{"compound": "amorphous In-Zn oxide (In:Zn = 1:3)", "system": "O atom (bonded to 2 In and 1 Zn; 3.08 Å from the defect) at an O vacancy with one H 3.9 Å away (charge -1; as H on metal; the missing O was bonded to 1 In and 3 Zn; the metals nearest to the vacant site are Zn at 1.5 Å, Zn at 1.7 Å, Zn at 1.8 Å, Zn at 2.6 Å and Zn at 2.9 Å)", "method": "r2SCAN", "remark": "such values missed their lab check; a learned potential made the glass; metals trap two of the electrons, and in HSE06 such forms are almost never as stable as charge +1", "quadrupole coupling C_Q of ¹⁷O [MHz]": 4.89, "field-gradient asymmetry η": 0.29}
{"compound": "AlRu", "space_group": "Pm-3m, #221", "system": "site-exchange disorder, Bragg–Williams order parameter 0.00, with 1 for perfect order and 0 for complete disorder, initialized ferromagnetically", "method": "PBEsol", "remark": "a cell changed shape, which a film might not allow; it may no longer have this structure; relaxed without spin", "shortest distance from Al to the nearest Al [Å]": 2.47, "shortest distance from Al to the nearest Ru [Å]": 2.38, "shortest distance from Ru to the nearest Ru [Å]": 2.48}
{"compound": "P-doped ZnSe (F-43m, 6.9×10²⁰ cm⁻³, 3.12% of Se sites substituted)", "system": "periodic dopants in charge state q = 0, undoped lattice parameters from r2SCAN, w/o SOC", "method": "TASK on r2SCAN geometries", "remark": "the same calculation in HSE06 missed its lab check", "rise of the absorption edge [eV]": 0.193, "optical effective mass of the holes [m_e]": 0.714, "unscreened plasma energy [eV]": 1.15}
{"compound": "wurtzite GaN co-doped with Sr (4.17% of cation sites) and Hf (4.17% of cation sites)", "system": "no applied stress, one quasirandom Ga44Sr2Hf2N48 supercell, single-domain homogeneous reversal by way of the h-BN-type structure", "method": "r2SCAN+rVV10", "volume per cation site (at the transition state) [Å³]": 23.06, "c/a ratio (at the transition state)": 1.405, "computed band gap (at the transition state) [eV]": 1.73}
{"compound": "ordered Hf0.5Zr0.5O2", "space_group": "Pc, #7", "system": "Ti–F complex (Ti(Hf)–F(O)), polar orthorhombic phase, Hf and Zr in alternate (001) planes, charge -1, spin 1, on the O site with 2 Hf and 1 Zr at a mean 2.11 Å, about C1 symmetry, nucleus: Zr with 7 O at 2.05 to 2.26 Å, 3.89 Å from the atom with the most spin", "method": "DD-PBE0 on HSE06 geometries", "remark": "hardly checked against measurements for such a metal; the isotropic part is numerically unsure by about 3 MHz; the isotropic part lacks core polarization", "isotropic ⁹¹Zr hyperfine coupling a [MHz]": -0.93}
{"compound": "Al2O3 on GaN(0001)", "system": "N atom (bonded to 3 Ga at 1.87 to 1.90 Å; 2.0 Å from the defect's centre; 4.1 Å into the GaN from the interface at the Ga face (0001) of GaN) at a Ga vacancy (charge +3; 3.4 Å into the GaN from the interface at the Ga face (0001) of GaN) in a stack", "method": "HSE06", "remark": "one small model of the interface; the glass has partly ordered; includes a wider rearrangement of the stack; atoms move off their sites", "intrinsic-atomic-orbital (IAO) charge of N (ground state) [e]": -0.86}
{"compound": "Al3Ru2", "space_group": "I4/mmm, #139", "system": "bromine trapped by the ruthenium vacancy, 4 Ru and 5 Al neighbouring Br, after migration of one Al from its own sublattice to that of Ru, energy to create the vacancy included, Br supplied by Br2 gas, Ru removed to a pure Ru reservoir", "method": "PBEsol on rescaled r2SCAN geometries", "remark": "not checked against measurements", "solution energy (without zero-point energy) [eV]": 3.60, "solution energy (with zero-point energy from r2SCAN) [eV]": 3.63}
{"compound": "single Co adatom on Ta(110) with 0.25 ML Zr substituted into the top layer", "method": "PBEsol", "remark": "the same calculation in r2SCAN+rVV10 missed its lab check on metal adatoms; functionals disagree on its spin; the added element's arrangement is assumed", "adsorption energy from the free atom (negative if bound) [eV]": -5.712}
{"compound": "a-InGaO (In:Ga = 1:5)", "system": "O atom (bonded to 1 In and 2 Ga at 1.84 to 2.16 Å), non-defective cell, melt-quench realization 5", "method": "r2SCAN with semicore states", "remark": "such values missed their lab check; a learned potential made the glass", "quadrupole coupling C_Q of ¹⁷O [MHz]": 6.32}
{"compound": "HfO2", "space_group": "Pca21", "system": "F on O's site next to interstitial H, charge -2, at a 3-fold site of O, C1 symmetry", "method": "PBEsol at r2SCAN's lattice", "bond length H-Hf (the shortest at the defect, 96-site cell, one k-point) [Å]": 1.915, "bond length F-H (at the defect, 96-site cell, one k-point) [Å]": 2.190}
{"compound": "4H-SiC", "space_group": "P63mc, #186", "system": "substitutional vanadium on the Si site complexed with substitutional P on the Si site, 4H host, 0 charge state, spin-1 center on two quasi-cubic Si sites, symmetry close to C1", "method": "r2SCAN on HSE06 geometries", "net spin on all the C atoms [electrons]": 0.03, "net spin on all the P atoms [electrons]": 0.02, "net spin on all the Si atoms [electrons]": 0.14, "net spin on all the V atoms [electrons]": 1.81}
{"compound": "intermediate in the homogeneous gas-phase conversion of Mo(CH2CHCH2)4 and HCl into Mo(CH2CHCH2)3Cl and CH3CHCH2 via protolysis", "system": "on the singlet surface, old Mo-C bond retained and new H-C bond formed, other reacting bonds absent", "method": "r2SCAN-D4//ωB97X-D3(BJ)", "remark": "not checked against measurements", "enthalpy at 298 K relative to the separated reactants [kJ/mol]": 53.0}
{"compound": "additional C atom in a-Ti35Al15N50", "system": "single cell, highest saddle of the easiest percolating path, neighbours N 1.90, Ti 1.94, Ti 2.15, Ti 2.19 Å, no ZPE", "method": "r2SCAN", "remark": "not checked against measurements; for H in metallic glasses such barriers are mostly above the measured ones; a learned potential made the glass", "activation energy of permeation (per atom, from diamond) [eV]": 2.58}
{"compound": "pristine Ru(0001) slab", "system": "band of the symmetric Ru-O stretch of O bonded to three Ru (the higher in wavenumber of 2 such; one mode per cell) at the reacting site after the step RuO4 → RuO3* + O*, in-plane cell area of 1.0 nm²", "method": "PBEsol", "remark": "the product may have lower forms", "mean length of the stretching bonds [Å]": 1.975}
{"compound": "amorphous oxide with a metal composition of In:Ga:Zn = 1:4:1", "system": "Zn atom (bonded to 4 O; to 5 O without the defect; 3.74 Å from the defect) at an O vacancy (charge +2; the missing O was bonded to 2 Ga and 1 Zn; nearest metals Ga at 2.0 Å, Ga at 2.3 Å, Ga at 2.6 Å, Zn at 2.7 Å and In at 3.4 Å)", "method": "r2SCAN", "remark": "such values missed their lab check; a learned potential made the glass; includes a lasting rearrangement of the glass", "quadrupole coupling C_Q of ⁶⁷Zn [MHz]": 20.2, "field-gradient asymmetry η": 0.75}
{"compound": "bilayer of α-In2Se3-type In2S3 (fourfold side up) on α-In2Se3-type In2S3 (fourfold side down) midway between AbBcA BaCcB and AbBcA CbAaC stacking", "system": "ε_biaxial = -4%, registry given bottom first, anions in caps", "method": "r2SCAN+rVV10", "remark": "not checked against measurements; a layer's own planes slip at some shifts, so it may keep its form only by symmetry", "energy relative to AbBcA BaCcB stacking [meV per unit cell]": 15.96, "interlayer spacing between the facing atomic planes [Å]": 3.175}
{"compound": "GaAs", "system": "substitutional Ag on the Ga site, total magnetic moment 1 μB for q = -1 and 0 μB for q = -2", "method": "HISS", "remark": "such values missed their lab check", "relaxation energy (charge -1, from the geometry of charge -2) [eV]": 0.13, "Huang Rhys factor (charge -1, from the geometry of charge -2)": 8.2, "effective phonon energy (charge -1, along the -1/-2 configuration coordinate) [meV]": 14, "relaxation energy (charge -2, from the geometry of charge -1) [eV]": 0.14, "Huang Rhys factor (charge -2, from the geometry of charge -1)": 8.6, "effective phonon energy (charge -2, along the -1/-2 configuration coordinate) [meV]": 15}
{"compound": "amorphous GeO2", "system": "one N2 molecule, at one cell's bottleneck, in a ring of 8 Ge and 8 O atoms, centred 1.38 Å from the nearest atom of the undisturbed glass, closest contact N to O 2.63 Å, at the transition state", "method": "r2SCAN+rVV10", "remark": "a learned potential made the glass; bonds of the glass change", "Bader charge of the molecule [e]": -0.02, "bond length in the molecule [Å]": 1.112, "largest displacement of an atom of the glass [Å]": 1.42, "strain energy of the glass [eV]": 1.02}
{"compound": "α-Al2O3", "space_group": "R-3c, #167", "system": "Cl–C complex (Cl(O)–C(O)), charge 0, spin 1/2, about C1 symmetry, nucleus: O with 4 Al at 1.86 to 1.96 Å, 2.69 Å from the atom with the most spin", "method": "HSE06", "net p spin on the atom (in its PAW sphere) [electrons]": 0.026}
{"compound": "the reaction Rh(hfac)(CO)2* → Rh(CO)2* + hfac* on Rh(111) precovered with 5.7 CO per nm²", "system": "1.57 nm² cell, hfac: hexafluoroacetylacetonate", "method": "r2SCAN+rVV10//rev-vdW-DF2", "remark": "the same calculation in rev-vdW-DF2 missed its lab check on clean surfaces' barriers; the barrier may be too high, as the path starts above the reactants' lowest state; the slab's lower magnetic state isn't used", "activation barrier from the adsorbed reactant [eV]": 0.88, "energy of the transition state relative to the gas-phase reactant [eV]": -2.64, "energy of the transition state less that on the clean surface, both relative to the gas [eV]": 0.73}
{"compound": "aqueous-phase [Mn(H2PO4)2(H2O)4]", "system": "octahedral, sextet, ligand bound by 2 phosphoryl O, protonated at phosphoryl O ×4; ligand, in any protonation state: phosphate", "method": "ωB97M-V/SMD//B3LYP-D4 with no outer waters", "lowest Wiberg bond order from Mn to the ligand's phosphoryl O": 0.17, "highest Wiberg bond order from Mn to the ligand's phosphoryl O": 0.19, "lowest Wiberg bond order from Mn to water": 0.14, "highest Wiberg bond order from Mn to water": 0.15}
{"compound": "amorphous oxide with a metal composition of In:Ga:Zn = 2:3:1", "system": "Zn atom (bonded to 4 O; 3.90 Å from the defect) at interstitial H (charge -1; as a hydroxyl; nearest metals Zn at 2.4 Å, Ga at 2.6 Å, In at 2.7 Å, In at 2.8 Å and Ga at 3.0 Å)", "method": "r2SCAN", "remark": "not checked against measurements; a learned potential made the glass; it may ionize in a larger cell; metals trap two of the electrons, and in HSE06 such forms are almost never as stable as charge +1; without the cell's charged background, about 0.2 eV higher per unit of positive charge; with the core hole its sign may differ", "initial-state Zn 1s binding-energy shift (relative to its element's mean in the defect-free film) [eV]": -0.08, "initial-state Zn 1s binding-energy shift (relative to the same atom without the defect) [eV]": -0.22}
{"compound": "amorphous In-Ga oxide (In:Ga = 1:2)", "system": "Ga atom (neighbours O at 1.78, 1.90 and 1.97 Å; H at 1.54 Å; nearest metal Ga at 2.94 Å; 1.54 Å from the defect) at an O vacancy with one H 4.3 Å away (charge +1; as H on metal; the missing O was bonded to 1 In and 2 Ga; the metals nearest to the vacant site are Ga at 1.9 Å, In at 2.0 Å, Ga at 2.3 Å, In at 2.9 Å and Ga at 3.5 Å)", "method": "LAK ΔSCF on r2SCAN geometries", "remark": "not checked against measurements; a learned potential made the glass; without the cell's charged background, about 0.2 eV higher per unit of positive charge", "core-level Ga 2p binding-energy shift (relative to its element's mean in the defect-free film) [eV]": -0.02}
{"compound": "Zr at the coincidence interface of Ru(0001) with N-terminated TiN(111)", "system": "one solute atom per 1.01 nm², matched at 16:13 surface cells, rotated by 13.9°, TiN strained by 0.3% and 0.3%", "method": "RPBE", "remark": "the same calculation in r2SCAN missed its lab check; an idealized interface, with no sites tried inside the TiN", "Rice-Wang change in the work of separation per solute atom (negative if embrittling) (solute on the TiN fracture surface) [eV]": -0.75}